First-principles data

Calculations on Hf8Rh2AgAu (I4/mmm) (-3% biaxial strain in the (110) plane) with DFT (r2SCAN) yield a volume per atom of 18.9 Å³ per atom.

Calculations on CoPd5GeSi2 (Amm2) with SOGGA11 yield a volume per atom of 14.6 Å³ per atom.

Calculations on MgAu2SiSe4 (I-42m, no. 121) with hybrid DFT (HSE06) yield a volume per atom of 24.8 Å³ per atom.

With PET-MAD-S 1.6 (machine-learned potential), we obtain for SrHg2As2 (R-3m, no. 166) a volume per atom of 28.5 Å³ per atom.